Computed values

We ran r²SCAN on As substituting for O in spinel ZnGa2O4 (space group Fd-3m) (1 in 16) and found that its ΔE_sub is 7.4 eV.
We ran BEEF-vdW on a Ti_Zr center (9-fold site) in monoclinic Ni2 Si3 Zr2 (space group P2₁/m, #11) (1-in-8 replacement) and found that its ΔE_sub is 1.0 eV.
We ran HSE06 on a Se_N center in Ti₂InN MAX phase (1-in-8 replacement) and found that its ΔE_sub is 3.9 eV.
We ran SevenNet-0 (machine-learned potential) on a Ti_Bi center in eulytine (bismuth orthosilicate) (1-in-8 replacement) and found that its ΔE_sub is -3.6 eV.
When Sr substituting for La in LaZnAl2Si (space group I4mm) (1 in 9) is calculated with optB88-vdW (remark: doubtful: it includes the strain energy of another functional's geometry), the ΔE_sub is 0.4 eV.
When a Ga_Ge center (next to 6 Ni and 3 Pd) in trigonal Ge1 Ni1 Pd1 (space group P31m, #157) (1-in-9 replacement) is calculated with LDA (remark: doubtful: it includes the strain energy of another functional's geometry), the ΔE_sub is 0.2 eV.
When B substituting for Al (site 2 of 3) in InAl3P4 (space group Pm) (1 in 12) is calculated with rev-vdW-DF2 (remark: doubtful: it includes the strain energy of another functional's geometry), the ΔE_sub is 1.7 eV.
We ran HSE06 on Al substituting for Zn in Cu2ZnSiSSe3 (space group Cm) (1 in 4) (remark: doubtful: it includes the strain energy of another functional's geometry) and found that its ΔE_sub is 1.2 eV.
When a Ba_La center in rhombohedral B1 La2 Pd1 Pt6 (space group R-3m, #166) (1-in-8 replacement) is calculated with rMS-RPBEl (remark: doubtful: it includes the strain energy of another functional's geometry), the ΔE_sub is 1.5 eV.
When a Pt_Pd center (site 4 of 5) in tetragonal Cu1 Mn1 Pd14 (space group P4/mmm, #123) (1-in-28 replacement) is calculated with r2SCAN+rVV10, the ΔE_sub is -0.2 eV.
We ran r²SCAN on a Cl_Te center in tetragonal Pd5 Sc1 Te1 (space group P4/mmm, #123) (1-in-4 replacement) and found that its ΔE_sub is 1.0 eV.
When a N_O center (site 1 of 3) in monoclinic K2 O5 S2 (space group P2₁/m, #11) (1-in-20 replacement) is calculated with r²SCAN, the ΔE_sub is 4.3 eV.
When a Sb_Te center (site 2 of 2) in monoclinic Cd7 S2 Se3 Te2 (space group Cm, #8) (1-in-6 replacement) is calculated with PET-OMat-S+D3(BJ) (machine-learned potential), the ΔE_sub is 1.5 eV.
We ran HSE06+D3(BJ) on an As_Te center (site 2 of 4) in trigonal Hf4 Se6 Te4 Zr1 (space group P3m1, #156) (1-in-12 replacement) (remark: doubtful: it includes the strain energy of another functional's geometry) and found that its ΔE_sub is 1.3 eV.
We ran PET-MAD-S 1.6 (machine-learned potential) on a Cd_Pt center in pyrite platinum pernitride (1-in-16 replacement) and found that its ΔE_sub is 1.8 eV.
We ran SCAN+rVV10 on a Sb_Te center in rhombohedral Ge7 S2 Se4 Te1 (space group R3m, #160) (1-in-4 replacement) (remark: doubtful: it includes the strain energy of another functional's geometry) and found that its ΔE_sub is 0.6 eV.
We ran r2SCAN+D3(BJ) on an As_S center (site 4 of 5) in trigonal S5 Se3 Sn2 Zr2 (space group P3m1, #156) (1-in-20 replacement) and found that its ΔE_sub is 2.9 eV.
We ran LDA on a Sb_S center (site 1 of 2) in rhombohedral ordered ZnS₀.₅Te₀.₅ (space group R3m, #160) (1-in-8 replacement) (remark: doubtful: it includes the strain energy of another functional's geometry) and found that its ΔE_sub is 2.3 eV.
We ran PBEsol on a Hf_Mg center in wurtz-stannite MgCu₂SiS₄ (1-in-4 replacement) and found that its ΔE_sub is 2.2 eV.
When a Sn_Ga center in tetragonal Ag1 Ga1 Mg2 Te4 (space group I-42m, #121) (1-in-4 replacement) is calculated with PET-OMat-S+D3(BJ) (machine-learned potential), the ΔE_sub is 0.8 eV.
When Sn substituting for In in Y3IrPdAgIn3 (space group P3) (1 in 9) is calculated with r²SCAN, the ΔE_sub is -0.2 eV.
We ran LDA on Cd substituting for Al in purple plague (AuAl2) (space group Fm-3m) (1 in 16) (remark: doubtful: it includes the strain energy of another functional's geometry) and found that its ΔE_sub is 0.9 eV.
When a Sn_Ru center in B2 ruthenium aluminide (space group Pm-3m, #221) (1-in-16 replacement) is calculated with PET-MAD-S 1.6 (machine-learned potential), the ΔE_sub is 1.3 eV.
When an As_V center in A15 V₃Au (1-in-24 replacement) is calculated with HSE06 (remark: doubtful: it includes the strain energy of another functional's geometry), the ΔE_sub is -0.1 eV.